Simulation summary

* [TeF<sub>3</sub>(OH)]⁰(aq), seesaw, singlet: ωB97M-V/SMD//B3LYP-D4 with no outer waters IAO charge on Te 2.32 e, average IAO charge per F ligand -0.64 e, intrinsic atomic orbital (IAO) charge of the hydroxo ligand -0.41 e, intrinsic atomic orbital (IAO) charge of the most positive hydrogen 0.427 e